Task: estimate the HSE06 under pressure (with r²SCAN+rVV10's cells and pressures) result for cubic Cs₂O (Fd-3m).
Answer: HSE06 band gap volume deformation potential -4.90 eV and HSE06 volume deformation potential of the minimum direct band gap -6.11 eV

Q: What does HSE06 under pressure (with r²SCAN+rVV10's cells and pressures) give for chalcopyrite InAlAs2 (I-42d)?
A: The HSE06 band gap volume deformation potential is -7.14 eV and the HSE06 volume deformation potential of the minimum direct band gap is -7.14 eV.

Q: What does HSE06, on r²SCAN's cells give for orthorhombic Ga₂SiSe₄ (I222)?
A: The HSE06 band gap volume deformation potential is 4.02 eV and the pressure coefficient of the HSE06 band gap is -216.6 meV per GPa.

Q: What does HSE06 under pressure (with r²SCAN+rVV10's cells and pressures) give for cubic Fr₂SeBr₆ (Fm-3m)?
A: The HSE06 band gap volume deformation potential is 2.55 eV and the HSE06 volume deformation potential of the minimum direct band gap is 1.60 eV.

Task: estimate the HSE06, on r²SCAN+rVV10's cells result for cubic KTl₃Cl₄ (Pm-3m).
Answer: HSE06 band gap volume deformation potential 4.47 eV and pressure coefficient of the HSE06 band gap -187.5 meV per GPa

Q: What does HSE06, on r²SCAN's cells give for tetragonal CdSiP₂ (I-42d)?
A: The HSE06 band gap volume deformation potential is 2.40 eV and the pressure coefficient of the HSE06 band gap is -28.9 meV per GPa.

Q: What does HSE06 under pressure (with r²SCAN's cells and pressures) give for tetragonal TlAuF₄ (P4/mbm)?
A: The HSE06 band gap volume deformation potential is 5.82 eV and the HSE06 volume deformation potential of the minimum direct band gap is 6.28 eV.

Task: estimate the HSE06 under pressure (with r²SCAN+rVV10's cells and pressures) result for trigonal YAgZn₂Te₄ (P3m1).
Answer: HSE06 band gap volume deformation potential 2.88 eV and HSE06 volume deformation potential of the minimum direct band gap -1.13 eV

Task: estimate the HSE06, on r²SCAN+rVV10's cells result for hexagonal ordered KW₁.₅Mo₁.₅Te₃ (P-6).
Answer: HSE06 band gap volume deformation potential -0.03 eV and pressure coefficient of the HSE06 band gap 1.0 meV per GPa

Task: estimate the HSE06 under pressure (with r²SCAN's cells and pressures) result for Cd2AuScTe4 (R-3m).
Answer: HSE06 band gap volume deformation potential 3.35 eV

Q: What does HSE06 under pressure (with r²SCAN's cells and pressures) give for monoclinic Cu₂MgAl₂Te₅ (C2)?
A: The HSE06 band gap volume deformation potential is -4.85 eV and the HSE06 volume deformation potential of the minimum direct band gap is -4.85 eV.

Task: estimate the HSE06 under pressure (with r²SCAN+rVV10's cells and pressures) result for monoclinic Sb₂Te₂S (Pm).
Answer: HSE06 band gap volume deformation potential 3.76 eV and HSE06 volume deformation potential of the minimum direct band gap 2.63 eV

Q: What does HSE06 under pressure (with r²SCAN's cells and pressures) give for triclinic Cs₂NaP₇ (P1)?
A: The HSE06 band gap volume deformation potential is -0.75 eV and the HSE06 volume deformation potential of the minimum direct band gap is -0.08 eV.

Task: estimate the HSE06 under pressure (with r²SCAN+rVV10's cells and pressures) result for Cs3PtI (Pm-3m).
Answer: HSE06 band gap volume deformation potential 4.48 eV and HSE06 volume deformation potential of the minimum direct band gap 4.96 eV

Task: estimate the HSE06 under pressure (with r²SCAN+rVV10's cells and pressures) result for monoclinic K₄WO₄Te (Pm).
Answer: HSE06 band gap volume deformation potential -3.62 eV and HSE06 volume deformation potential of the minimum direct band gap -4.32 eV

Q: What does HSE06, on r²SCAN+rVV10's cells give for orthorhombic Cs₂SnO₃ (Cmcm)?
A: The HSE06 band gap volume deformation potential is -4.47 eV and the pressure coefficient of the HSE06 band gap is 88.9 meV per GPa.